First-principles data

MgSnPAs in R3m
functional: PET-MAD-S 1.6 (machine-learned potential)
average volume per atom: 26 Å³/atom